Calculations on a nearest-neighbor Si_Zn–V_Zn pair in wurtzite ZnO (space group P63mc, no. 186) (charge +2, spin 1, about Cs symmetry, nucleus: O with 3 Zn at 2.00 to 2.01 Å, with the most spin, mean of 2 alike) with PBEsol on HSE06 geometries yield a ¹⁷O A_iso of -8.92 MHz, a ¹⁷O anisotropic HFCC A_aniso (A∥ = A_iso + 2A_aniso) of -29.0 MHz, a ¹⁷O quadrupole coupling constant of -3.24 MHz and a Voronoi spin population of the atom of 0.432 electrons.

Calculations on layered hexagonal Al0.75Sc0.25N alloyed with Gd (2.08% of the cation sublattice), flat layers imposed (zero pressure, one Al35Sc12GdN48 SQS) with r2SCAN+rVV10 yield a volume per cation site of 21.53 Å3 and an axial ratio c/a of 1.253.

Calculations on interstitial As (As_i) diffusion in β-Si3N4 (space group P63/m, no. 176) (path: the lowest for long-range travel along one line, charge -1) with r²SCAN (remark: not checked against measurements) yield a diffusion energy barrier of 0.42 eV, an activation volume for migration (positive when the barrier increases with pressure) of -1.6 Å3, a ∂E_m/∂ε_biax in the (001) plane, tensile strain positive of 53 meV/%, a lower limit over orientations of the slope of hopping barrier versus tensile strain, uniaxial loading along [100] of -45 meV/% and a (∂E_m/∂ε)_max over orientations, uniaxial stress along [100], tension positive of 106 meV/%.

With r2SCAN molecular dynamics, we obtain for the recoil ejection of SiCl3 from the surface of initially bare Si(100), with buckled dimers (p(2×2)), then modified (added HCl: 6.8 per nm²) (kick along the outward normal to the group SiCl3 as a whole, which has 1 Si-Si bond to the surface and whose Si lies 1.03 Å below the highest atom, 1.18 nm² cell at 0 K) (remark: not checked against measurements) an estimated outward kinetic energy of the ejected SiCl3 after a recoil of 4.343 eV of 0.03 eV.

With r²SCAN, we obtain for Mn at the Σ3 (111) symmetric tilt boundary about [1-10] in bcc Mo (taking the place of molybdenum atoms, 1.45 solute atoms per square nanometre) (remark: the functionals differ on the solute's moment) a Mn impurity moment of 2.14 μB.

Calculations on initially bare RuAl(110), after adsorbing 12.0 I per nm² (1.00 nm² cell) with r2SCAN+rVV10 (remark: a rebuilt layer, which a real surface needn't reach; r2SCAN+rVV10's magnetism here may be an artefact) yield a mean Bader charge of added I bonded to 2 Ru of -0.23 e and a r(I-Ru), average bond length for added I atoms bonded to 2 Ru of 2.720 angstrom.

Calculations on cyclo[CH(SiCl2)CHCHCHCH]* on Si-terminated TaSi2(10-12) with rev-vdW-DF2 yield an adsorbate net charge from Bader charge analysis of -1.70 e, a work function change upon adsorption at one adsorbate per 1.53 nm² of -0.23 eV and a highest-frequency harmonic mode of the adsorbate of 3127 1/cm.

With r2SCAN+rVV10, we obtain for (Ga, Gd)-codoped w-AlN with Ga on 8.33% and Gd on 8.33% of cation sites (zero pressure, one Al40Ga4Gd4N48 SQS) (remark: this method missed its lab check) a square of the thickness-mode electromechanical coupling factor k_t of 6.7 %.

Calculations on Zn on Ga's site in InGaZnO4 (space group P2/m) (Ga and Zn ordered in rows, charge -1, atom: Zn with 5 O at 1.98 to 2.33 Å, part of the defect) with r2SCAN ΔSCF (remark: such values missed their lab check, which had only other elements) yield a ΔE_B(Zn 2p) relative to the perfect crystal of -0.58 eV, an initial-state term of ΔE_B(Zn 2p) (defective minus perfect crystal) of -0.58 eV and a screening contribution to the Zn 2p binding-energy shift with respect to the pristine crystal of 0.00 eV.

With optB88-vdW//r2SCAN+rVV10, we obtain for acetic acid adsorbed on clean cobalt (0001) surface (cell footprint 0.84 nm²) (remark: not checked against measurements) a molecular adsorption energy (negative if bound) of -0.77 eV.

With r2SCAN+rVV10, we obtain for Pca2_1 HfO2:(La,Ti) with 12.5% La and 6.25% Ti on the cation sublattice and 3.12% charge-compensating V_O on the O sublattice (zero pressure, one Hf26La4Ti2O62 SQS) (remark: the polar phase is strongly distorted) an effective coordination of O atoms of 3.1 and an average bond distance of O to its bonded neighbors of 2.120 angstrom.

Calculations on the reaction Si-C + H2O → Si-OH + H-C of one molecule with one Si-C bond in amorphous Si-O-C network in which 9% of the atoms are C and none are H (model stoichiometry Si42C10O64) (at one 1.87 Å bond picked as typical, with the attacked Si bonded to 2 O and 2 C, and the leaving C to 4 Si at angles of 101°, 105° and 127° to the bond, with the molecule beside it, before it reacts) with r2SCAN+rVV10 (remark: the glass is a bond-switching model) yield a d(Si–C) between the attacked and leaving atoms of 1.86 angstrom, a r(Si_attacked–O_molecule) of 3.30 angstrom, a distance of the transferred hydrogen atom from the molecule's oxygen atom of 0.97 angstrom and a C···H distance (leaving atom to transferred atom) of 3.88 angstrom.